Compound, Space group, Functional, Result
trigonal Ag-Cu-Pt-Sn compound Ag2Cu4Pt3Sn3, No. 156, GGA-PBEsol, density of states within about 0.4 eV of the Fermi level 0.309 states/eV per atom
monoclinic AuSe (gold selenide), No. 15, LAK, density of states within about 0.4 eV of the Fermi level 0.261 states/eV per atom
orthorhombic V-Cu compound VCu2, No. 71, GGA-PBEsol, density of states within about 0.4 eV of the Fermi level 0.855 states/eV per atom; shear modulus (Hill average) 51.61 GPa; Young's modulus (Hill average) 141.6 GPa; highest zone-centre vibration of the computed cell 292.2 cm⁻¹; Poisson's ratio (Hill average) 0.372; longitudinal speed of sound in a polycrystal 5.514 km/s
orthorhombic Ba3SrAu2O (barium strontium gold oxide), No. 67, r²SCAN, density of states within about 0.4 eV of the Fermi level 0.760 states/eV per atom